Simulation summary

Formula & Space group & Case & Theory & Remark & Result \\
\hline
Pd3Al & P4/mbm & neutral Pd vacancy (13-fold site), 32-atom cell & MS0 & - & density of states within about 0.4 eV of the Fermi level 0.589 states/eV per atom \\
Pd$_2$PtZr & P4/mmm & neutral antisite Pd on the Zr sublattice (PdZr), periodic cell with 32 atoms & r2SCAN+SOC & doubtful: the average over energy may be far from the value at the Fermi level itself, and can even change the other way & density of states within about 0.4 eV of the Fermi level 0.404 states/eV per atom \\
PdCoSi & P4/nmm & substitutional Ga impurity at the Si site (GaSi), sublattice concentration 1/8 & PBEsol & - & density of states within about 0.4 eV of the Fermi level 0.905 states/eV per atom; largest spin moment on one atom 0.453 μB \\
Hf2MoPtSi2 & Pmn21 & - & BEEF-vdW & - & density of states within about 0.4 eV of the Fermi level 0.567 states/eV per atom \\
AuCaBa$_2$ & P4/mmm & neutral Ca vacancy defect (VCa), periodic cell with 32 atoms & HSE06 & - & density of states within about 0.4 eV of the Fermi level 0.881 states/eV per atom \\
AlMo$_2$TiC$_2$ & P6$_3$/mmc & - & HSE06 & doubtful: the average over energy may be far from the value at the Fermi level itself, and can even change the other way & density of states within about 0.4 eV of the Fermi level 0.356 states/eV per atom \\
ordered Mg$_{0.2}$Zn$_{0.8}$Sc & P4/mmm & substitutional Ti impurity at the Sc site (TiSc) (site 3 of 3), sublattice concentration 1/20 & PBEsol & - & density of states within about 0.4 eV of the Fermi level 0.900 states/eV per atom; spin polarisation near the Fermi level 0.56 %; largest spin moment on one atom 0.777 μB \\
MoTiNb$_2$C$_4$ & I-4m2 & substitutional Fe impurity at the Mo site (FeMo), sublattice concentration 1/4 & PBEsol & - & density of states within about 0.4 eV of the Fermi level 0.455 states/eV per atom; spin polarisation near the Fermi level -2.72 %; net spin moment of the cell 2.519 μB; largest spin moment on one atom 2.076 μB \\
In$_3$MoZr$_4$ & P4/mmm & neutral In vacancy defect (VIn) (12-fold site), periodic cell with 32 atoms & HSE06 & - & density of states within about 0.4 eV of the Fermi level 0.471 states/eV per atom \\
Sr2As3P3 & Cm & - & OFR2 & - & density of states within about 0.4 eV of the Fermi level 0.069 states/eV per atom \\
Ge$_3$Bi$_2$S$_6$ & Cm & substitutional As impurity at the S site (AsS) (site 3 of 6), sublattice concentration 1/18 & HSE06 & - & density of states within about 0.4 eV of the Fermi level 0.128 states/eV per atom \\
Al$_2$CuIr & Fm-3m & - & HSE06 & - & density of states within about 0.4 eV of the Fermi level 0.317 states/eV per atom \\
RuMn$_7$N$_8$ & Fmmm & closely spaced dopants & r2SCAN & not the ground state & density of states within about 0.4 eV of the Fermi level 0.385 states/eV per atom; spin polarisation near the Fermi level 63.87 %; net spin moment of the cell 53.65 μB; largest spin moment on one atom 3.530 μB \\
TaSi7C8 & Cm & neutral Si vacancy (site 6 of 7), 32-atom cell & GFN1-xTB (tight binding) & - & density of states within about 0.4 eV of the Fermi level 0.274 states/eV per atom \\
GaZn$_3$Pt$_4$Ca$_2$ & P-4m2 & neutral Ca interstitial (Ca$_{i}$), periodic cell with 30 atoms & r2SCAN+SOC & - & density of states within about 0.4 eV of the Fermi level 0.337 states/eV per atom \\
Cr$_3$Cu$_2$AsS$_8$ & R-3m & neutral S vacancy defect (VS) (next to 3 Cr and 1 Cu), periodic cell with 28 atoms & PBEsol & - & density of states within about 0.4 eV of the Fermi level 0.289 states/eV per atom; spin polarisation near the Fermi level 52.10 %; net spin moment of the cell 16.01 μB; largest spin moment on one atom 2.540 μB \\